{"compound": "GaAl2Sb3", "space_group": "P3m1", "method": "HSE12", "calculated energy gap [eV]": 1.52}